compound & space group & functional & long-wavelength index of refraction & high-frequency dielectric constant & 589 nm refractive index & long-wavelength Δn & birefringence Δn at 589 nm & Vd \\
\hline
CaTiF5 & P21/c & r2SCAN+U shifted to the HSE06 gap & 1.47 & 2.15 & 1.48 & 0.019 & 0.014 & 48 \\